Calculated properties

With HSE06 on r2SCAN geometries, we obtain for an O atom (bonded to 2 Ga and 1 Zn at 1.81 to 2.00 Å) in reduced-density amorphous InGaZnO4 (ρ = 4.75 g cm⁻³) (defect-free, quenched sample 8) (remark: such values missed their lab check; a learned potential made the glass) a ¹⁷O quadrupole coupling C_Q (eQV_zz/h) of 5.08 MHz.